Computed values

calcium titanium tin oxide (Ca2Ti2SnO8) (#12), (110) slab, 10.5 Å film by r2SCAN meta-GGA → surface formation energy 0.97 J/m2
wurtzite BP (#186), substitutional Sb on the B site, 1 in 36 by GFN1-xTB (tight binding) (remark: doubtful) → calculated largest energy gap near the Fermi level 0.771 eV; vs experimental value: undoped BP (F-43m): band gap = 2.0 eV (298 K)
Hf2SSe5Sn (#156), neutral Se vacancy (site 2 of 5), 36-atom cell by HSE06+D3(BJ) (remark: doubtful: the moment doesn't fit the electron count, so bands are partly filled on this k-mesh) → M_tot per cell 1.5 μB, largest on-site spin moment 0.200 μB
TiSi2-type Al2Ru, (001) slab, 6.6 Å film by PET-OMat-S+D3(BJ) (machine-learned potential) → surface formation energy 2.23 J/m2